O diffusion along the Σ5 (210)[001] symmetric tilt grain boundary in fcc Ag; r2SCAN (remark: this method missed its lab check); segregation energy from the Ag lattice interior, most stable bulk site as reference (negative = stable segregation): -0.57 eV